DFT results

Compound	Symmetry	Case	Functional	Remark	Result
MgSrGe<sub>3</sub>	Cmcm	(1 1 0) surface plane, 8.5 Å thin film	HSE06 hybrid DFT	-	work function 2.91 eV
Ir<sub>4</sub>PdTi<sub>11</sub>	Cc	two solute atoms far from each other	r2SCAN+SOC	-	density of states within about 0.4 eV of the Fermi level 1.067 states/eV per atom
Ta2Ru	P4/mmm	(110) surface, 4.5 Å film	r2SCAN meta-GGA	-	surface energy 2.58 J/m2
PtRh<sub>3</sub>	P6<sub>3</sub>/mmc	-	r2SCAN meta-GGA	-	density of states within about 0.2 eV of the Fermi level 1.843 states/eV per atom
IrRh3	Pm-3m	(111) surface, 10.9 Å film	PET-MAD-S 1.6 (machine-learned potential)	-	surface energy 2.35 J/m2
PdSO<sub>4</sub> (palladium(II) sulfate)	C2/c	phosphorus at the oxygen position (site 2 of 2), site fraction 1/32	mTASK	-	net spin moment of the cell 1 μB; largest spin moment on one atom 0.370 μB
Cu<sub>2</sub>RbCs<sub>3</sub>As<sub>2</sub>	Pm	barium at the rubidium position, site fraction 1/4	GGA-PBEsol	doubtful	net spin moment of the cell 0.499 μB; largest spin moment on one atom 0.018 μB
Ca3LaPt8	P1	neutral Pt vacancy (site 4 of 4), 36-atom cell	r2SCAN meta-GGA	-	mean outward shift of the defect site's first shell of neighbours -0.008 Å; largest shift of a host atom 0.069 Å
PbCuAsO<sub>4</sub>	P-1	(0 1 0) surface plane, 11.4 Å thin film	r2SCAN meta-GGA	-	surface energy 0.31 J/m2
Cr<sub>5</sub>TlSe<sub>8</sub>	C2/m	neutral selenium-site vacancy (site 4 of 4), cell size N<sub>atoms</sub> = 28	CAM-B3LYP	-	calculated widest gap near the Fermi level 2.783 eV; calculated gap between filled and empty levels 2.783 eV; net spin moment of the cell 32 μB; largest spin moment on one atom 3.623 μB
TiMn2Al	Fm-3m	(110) surface, 6.2 Å film	PET-OMat-S (machine-learned potential)	-	surface energy 2.09 J/m2
Ga<sub>3</sub>V<sub>5</sub>	I-4m2	(1 0 0) surface plane, 9.1 Å thin film	r2SCAN+SOC	-	work function 4.50 eV
BiSnIn	P3m1	(11-20) surface plane, 8.5 Å thin film	r2SCAN+SOC	-	work function 4.06 eV
Au<sub>3</sub>PdCu<sub>2</sub>Ca<sub>6</sub>	Cmmm	-	r2SCAN meta-GGA	-	energy of formation -0.52 eV/atom
PbGeTeO<sub>6</sub>	P312	(11-20) surface plane, 10.2 Å thin film	HSE06 hybrid DFT	-	mean distance to the nearest neighbour 1.913 Å; distance between the film's outermost nuclei 9.970 Å; shortest distance between two atoms 1.714 Å
MoReTiS<sub>3</sub>Se<sub>3</sub>	Cm	-	HSE06+D3(BJ)	doubtful: it includes the strain energy of another functional's geometry	energy of mixing from TiMo2S3Se3 and TiRe2S3Se3 in the Cm structure -22.13 meV/atom
BiAgSF<sub>2</sub>	Cmcm	-	r2SCAN+SOC	doubtful: it includes the strain energy of another functional's geometry	energy of formation -1.36 eV/atom
Al<sub>2</sub>Ga<sub>2</sub>N<sub>3</sub>P	Cmm2	-	GGA-PBEsol	-	lattice constant a 6.616 Å; lattice constant b 6.702 Å; lattice constant c 4.677 Å
Ba<sub>7</sub>Sb<sub>4</sub>O	C2/m	(0 0 1) surface plane, 9.7 Å thin film	HSE06 hybrid DFT	-	surface energy 0.38 J/m2
MgNiO3	R-3	neutral O interstitial, 40-atom cell	HSE06 hybrid DFT	-	calculated widest gap near the Fermi level 2.611 eV; calculated gap between filled and empty levels 2.611 eV
β-gallium(II) selenide	-	niobium at the selenium position, site fraction 1/16	r2SCAN+D3(BJ)	-	net spin moment of the cell 1 μB; largest spin moment on one atom 0.813 μB
PbCdOCl2	P21/c	(010) surface, 18.1 Å film	HSEsol	-	ionization energy 7.85 eV
MgRbSb	P4/nmm	-	GGA-PBEsol	-	bulk modulus 22 GPa
VBaAs<sub>2</sub>O<sub>8</sub>	C2/m	(1 0 0) surface plane, 8.2 Å thin film	r2SCAN meta-GGA	-	mean distance to the nearest neighbour 1.751 Å; distance between the film's outermost nuclei 7.761 Å; shortest distance between two atoms 1.580 Å